Calculated properties

formula	symmetry	system	method	remark	result
non-crystalline InGaZnO₄ with 6.9 surface OH groups per square nanometer	-	reaction Mo(CO)6 → Mo(CO)5* + CO, 1.16 nm² cell	HSE06-D3(BJ)//r2SCAN+rVV10	not checked against measurements; one patch of a glass that a learned potential made; the slab has a lower form	reaction energy before product desorption, relative to the separated reactants -0.24 eV; reaction energy between isolated reactants and isolated products -0.03 eV; desorption energy of the gaseous by-product 0.21 eV
w-AlN	-	Ge incorporated on the N sublattice (GeN), charge 0, spin 1/2, about C1 symmetry, nucleus: Al with 3 N at 1.85 to 1.89 Å and 1 Ge at 2.27 Å, 2.27 Å from the atom with the most spin	HSE06	the isotropic part lacks core polarization	smallest-magnitude principal component of A(²⁷Al) 59.9 MHz; aluminum-27 A-tensor principal value ranked second by magnitude 61.1 MHz; largest-magnitude principal component of A(²⁷Al) 103 MHz
gas-phase dissociative ionization e⁻ + Se(NEtMe)(OH) → Se(OH) + NEtMe⁺ (rearranged) + 2 e⁻	-	-	B2GP-PLYP-D3(BJ)//ωB97X-D3(BJ)	not checked against measurements	thermodynamic threshold (T = 0 K) 7.41 eV
CaF₂ (bulk)	Fm-3m	etch reaction CaF2(s) + CH4(g) → CaF(CH3)(g) + HF(g)	HSE06-D3(BJ)//r2SCAN+rVV10	only r2SCAN+rVV10 has a lab check's verdict	overall energy of reaction per atom etched 7.21 eV
gaseous GaF(NH2)	-	name: amidofluorogallium	ωB97M-V without VV10//ωB97X-D3(BJ)	-	net dipole moment 2.83 D
Cu	Fm-3m	Al migration by the vacancy mechanism, path: the lowest for long-range travel, on Cu's site, paired with a vacancy of Cu	PBEsol	a rival form or path lies close; this method missed its lab check	migration volume ΔV_m = ∂E_m/∂P 1.6 Å³; strain derivative of the migration barrier for biaxial strain in the (111) plane (tensile positive), minimum over orientations -24 meV/%; dE_m/dε for in-plane biaxial strain, (111) plane (ε > 0 in tension, max. over orientations) -17 meV/%; (∂E_m/∂ε)_min over orientations, uniaxial stress along [100], tension positive -63 meV/%; maximum strain derivative of the migration barrier over orientations, uniaxial stress along [100] (tensile strain positive) 29 meV/%
Al7BN8	Cm	vanadium (V, which isn't a vacancy) on Al's site, an ordered alloy, on the 4b site with 4 N neighbours at a mean 1.90 Å	r2SCAN	-	number of unpaired electrons (q = +2) 0.0; number of unpaired electrons (q = +1) 1; number of unpaired electrons (q = 0) 2; number of unpaired electrons (q = -1) 3; number of unpaired electrons (q = -2) 2; V site-projected magnetic moment inside the PAW augmentation sphere, defect charge +1 0.95 μB
a free-standing (100) film of 6 cation layers cut from body-centred tetragonal (P42/mnm) ZnO	-	indexed on a 5.5 × 5.5 × 3.3 Å cell, bare	one-shot HSE06 on r2SCAN+rVV10 orbitals and geometries	not checked against measurements; the k-mesh can miss a band edge	ionization energy averaged over both surfaces 6.95 eV; electron affinity χ (two-surface average) 4.33 eV; calculated electronic band gap (counting any surface states) 2.61 eV
amorphous carbon-doped silicon oxide (SiCOH) with a methyl/Si molar ratio of two thirds (represented by Si₂₇C₁₈O₄₅H₅₄)	-	one CO molecule, at one cell's bottleneck, centred 1.86 Å from the nearest atom of the undisturbed glass, closest contact C to H 2.44 Å	PBE0-D3(BJ) on r2SCAN+rVV10 geometries	not checked against measurements; the glass is a bond-switching model	energy barrier for permeation from the gas phase to the highest saddle point on the most favourable path through the glass 0.15 eV; diffusion activation energy E_D (maximum along the most favourable pathway through the glass, measured from the most stable site) 0.40 eV
free pair of neutral gallium and indium atoms	-	lowest electronic state found, relative to the separate atoms	scalar-relativistic CCSD(T)	not checked against measurements	pair potential V(r) at r = 0.8 Å 439.0 eV; pair potential V(r) at r = 0.9 Å 278.2 eV; pair potential V(r) at r = 1 Å 173.4 eV; pair potential V(r) at r = 1.1 Å 107.8 eV; pair potential V(r) at r = 1.2 Å 67.76 eV; pair potential V(r) at r = 1.3 Å 43.21 eV
amorphous Cu₅₀Ta₅₀ with one Cu atom replaced by Si	-	mean over sites	PBEsol on r2SCAN geometries	the same calculation in r2SCAN missed its lab check; a learned potential made the glass; only 2 sites gave a value; sites were chosen for an easy hop of the host's atom	vacancy-assisted diffusion activation energy measured from the Cu self-diffusion value (difference of migration barriers, less the binding to the vacancy) -0.13 eV
α-cristobalite SiO2(101) with 4.9 single silanols per nm²	-	band of the Si-O stretch of OH bonded to Si (mixed with the bend of OH bonded to Si; motion of the slab's own bonds; 3 modes per cell) at the reacting site before the step O-H* + SiMe2(NMe2)2 → O-SiMe(NMe2)2* + CH4, 1.6 nm² cell	r2SCAN+rVV10	such values missed their lab check in r2SCAN+rVV10	intensity-weighted band center in the harmonic approximation 906 cm^-1; harmonic vibrational frequency upon H-to-D isotopic substitution 904 cm^-1
aqueous conversion of [In(C6H12NO4)(H2O)3]²⁺ (capped octahedral, singlet, ligand bound by 2 alcohol OH, 1 amine N and 1 carboxyl O, protonated at coordinated alcohol O ×2) to [In(C6H12NO4)(H2O)4]²⁺ (capped trigonal prismatic, singlet, ligand bound by 1 alcohol OH, 1 amine N and 1 carboxyl O, protonated at alcohol O and coordinated alcohol O)	-	balanced by liquid water; ligand, in any protonation state: bicinate	LC-ωPBE-D3(BJ)/SMD//B3LYP-D4 with no outer waters	not checked against measurements	standard free energy change ΔG° at 25 °C 40.4 kJ mol⁻¹
near-interfacial oxygen vacancy in the HfO₂/Si(001) system	-	3.8 Å into the amorphous HfO2 from interface 1, the upper (001) face of Si against HfO2, at a site bonded to 4 Hf	HISS	one site in one model; shallow levels aren't counted; a lower structure may be missing	stable charge state throughout the Si band gap 2 e
OH-terminated α-Al₂O₃(0001) with a bridging-OH coverage of 15.3 per nm²	-	reaction O-SiMe3* + ZnEt2 → O-ZnEt* + SiMe3Et (inhibitor's displacement; following O-H* + SiMe3(NMe2) → O-SiMe3* + HNMe2; the grafted Si is bonded to one O of the surface), 1.37 nm² cell	r2SCAN+rVV10	not checked against measurements	adsorption energy before reaction, E(adsorbed) − E(separated) -0.83 eV; energy of the separated products relative to the separated reactants -0.12 eV; energy change from the separated reactants to the separated products, at the energetically preferred site found -0.40 eV; ΔE_rxn from the separated reactants to the adsorbed products, prior to desorption -0.67 eV; desorption energy of the gaseous product 0.55 eV
IrAl	Pm3̄m, cubic	randomly distributed substitutional Al on Ir sites, 2.8 per 100 lattice sites, or 6% of the Ir sites	PBEsol	-	smallest nearest-neighbour separation between iridium atoms 2.96 Å; minimum interatomic distance r_min for Ir-Al pairs 2.53 Å; smallest nearest-neighbour separation between aluminum atoms 2.61 Å